According to GGA-PBEsol, BeCd4Se3Te2 (space group Imm2) (on the lattice of BeZn4Se3Te2) (remark: doubtful) has a mean electronic dielectric constant ε∞ of 8.071 and a mean long-wavelength refractive index of 2.841.
According to r²SCAN, Rb3Bi3Te2SSe3 (space group Cm) has an E_f of -0.83 eV atom⁻¹.
According to GGA-PBEsol, LiLaSTe (space group P3m1) has a static dielectric constant κ of 12.3.
According to r²SCAN, SrYCuSe3 (space group Cmcm) has a volume of 24.5 Å³ per atom.
According to GGA-PBEsol, RbAg2H3 (space group Immm) (remark: without LO-TO splitting) has an ω_max(Γ) of 1293 cm-1.
At the r²SCAN level, Ga3BN4 (space group P-43m) shows a density of 5.827 g cm⁻³, an average distance from each atom to its closest neighbor of 1.752 Å, a cell parameter a of 4.285 Å, an average nearest-neighbor distance around B (CN = 4) of 1.641 Å and an average nearest-neighbor distance around Ga (CN = 4) of 1.937 Å.
According to r²SCAN, MgDyAlPb2 (space group P3m1) has an E_f of -0.30 eV atom⁻¹.
At the G0W0+BSE level, BaSrCdF6 (space group Imm2) shows an Eb (lowest direct exciton) of 1.589 eV, an energy of the first bright exciton of 6.843 eV and a refractive index at 589 nm including excitonic effects of 1.556.
At the SOGGA11 level, Fr2YInI6 (space group Fm-3m) shows an effective mass of electrons of 0.91 m_0.
According to r²SCAN, AgAlSiSe4 (space group I-4) (-1% uniaxial strain along [001]) has a softest optical mode frequency at q = 0 (negative if unstable) of 50.11 cm-1, a mean electronic dielectric constant ε∞ of 6.221, a mean long-wavelength refractive index of 2.494 and a Δn (ne − no) of -0.056.
According to r²SCAN+D4, Fr2AgBiBr2Cl4 (space group I4/mmm) has a softest optical mode frequency at q = 0 (negative if unstable) of 17.25 cm-1, a mean electronic dielectric constant ε∞ of 4.123, a mean long-wavelength refractive index of 2.030 and a Δn (ne − no) of 0.136.
According to GGA-PBEsol, NaMgZnBO3Br2 (space group R3) (remark: doubtful) has a harmonic mean of the directional hole effective masses of 3.022 m_0.
At the TASK level, Cu2B2S3Se (space group C2) shows a harmonic mean of the directional hole effective masses of 0.533 m_0.
According to r²SCAN, SrPdCuGe2 (space group I-4m2) (at 16 GPa) has a theoretical E_gap of 0.00 eV.
At the r²SCAN level, SnSi11 (space group P3m1) (at the lattice parameters of GeSi11) shows a density of electronic states g(E) within roughly 0.4 eV on either side of the Fermi level of 0.080 states/eV per atom.
At the rVV10 level, Zn4BiTeSBr (space group I-4m2) shows an E_f of -0.26 eV atom⁻¹.
According to GGA-PBEsol, chalcopyrite AgTlSe2 (space group I-42d) (remark: without LO-TO splitting) has an ω_max(Γ) of 177 cm-1.
According to PET-OMAD-S (machine-learned potential), TaRu2In (space group Fm-3m) has a bulk elastic modulus of 229 GPa.
At the HLE17 level, ZnTlAlS4 (space group I-4) shows a theoretical smallest valence-to-conduction band gap at the same k-point of 1.871 eV.
According to GGA-PBEsol, ordered Cd0.5Hg0.5Te (space group P3m1) (remark: without LO-TO splitting) has an ω_max(Γ) of 143 cm-1.
At the GGA-PBEsol level, TiNbCoSi2 (space group I-4m2) (at 7.5 GPa) shows a density of electronic states g(E) within roughly 0.2 eV on either side of the Fermi level of 0.899 states/eV per atom, a spin polarization around the Fermi energy of 8.87 % and a maximum site-projected spin moment of 0.977 μB.
According to HSE, Ga4PBi2Sb (space group R3m) has a volume of 28.2 Å³ per atom.
At the r²SCAN level, HgBe3S3Se (space group R3m) (uniaxial strain ε = +1% along [11-20]) shows a ⟨ε⊥⟩ of -0.238 %.
At the r²SCAN level, BaSrAg2Te2F2 (space group P4mm) shows a static dielectric constant κ of 13.4.